When a neutral Ba vacancy defect (VBa) in BaNi₂SnSb (space group P4/nmm, tetragonal) (supercell of 30 atoms) is calculated with r2SCAN+SOC, the DOS within ~0.4 eV of EF is 0.692 states/eV per atom.